tetragonal TiCoAgAl in P4mm, (001) plane strained biaxially by -3.6% by WC => D(E) averaged from about 0.2 eV below to about 0.2 eV above E$_F$ 0.842 states/eV per atom, average electron speed at the Fermi level 2.628 10⁵ m/s, energy difference ΔE with respect to the unstrained lattice 15.23 meV atom⁻¹, avg. in-plane stress (+ = tension) -5.047 GPa
Ge5SiC2 in R3m by AM05 => D(E) averaged from about 0.2 eV below to about 0.2 eV above E$_F$ 0.088 states/eV per atom
cubic Na in Im$\bar{3}$m by WC => D(E) averaged from about 0.2 eV below to about 0.2 eV above E$_F$ 0.465 states/eV per atom, average electron speed at the Fermi level 10.58 10⁵ m/s, G$_{VRH}$ 2.75 GPa, modulus of elasticity (Hill average) 7.36 GPa, elastic constant C$_{11}$ 8.47 GPa, elastic constant C$_{12}$ 7.07 GPa; vs experiment: shear modulus 2.53 GPa (bcc, 298 K), Young's modulus 6.8 GPa (bcc), C11 7 GPa (single crystal, 300 K), C12 6.22 GPa (single crystal, 299 K, low reliability)
orthorhombic ordered Ta$_{0.8}$Nb$_{0.2}$N in Amm2, (001) plane strained biaxially by -3% by PBEsol => D(E) averaged from about 0.2 eV below to about 0.2 eV above E$_F$ 0.064 states/eV per atom, energy difference ΔE with respect to the unstrained lattice 53.01 meV atom⁻¹, avg. in-plane stress (+ = tension) -27.40 GPa